Cu [Fm-3m], Mo-O pair (Mo on Cu's site and interstitial O), 108-site supercell, 4.12 Å apart, sharing 1 host neighbour, O beside 6 Cu by r²SCAN -> change in the relaxation volume on pairing 0.1 Å³, largest displacement of a host atom 0.22 Å, Bader charge of Mo 0.56 e, shortest Mo-Cu distance 2.51 Å, displacement of Mo off the lattice site 0.05 Å, Bader charge of O -1.15 e